Computed values

r²SCAN run on Cu (Fm-3m), Mo-Cl pair (Mo on Cu's site and Cl on Cu's site), 108-site supercell, 4.56 Å apart, on lattice sites 4.37 Å apart, sharing 2 host neighbours finished: relaxation volume change ΔV_rel on pairing = 0.0 Å³, maximum displacement d_max of the host atoms = 0.11 Å, q_Bader(Mo) = 0.55 e, nearest Mo–Cu separation = 2.55 Å, off-center displacement of Mo = 0.01 Å, q_Bader(Cl) = -0.61 e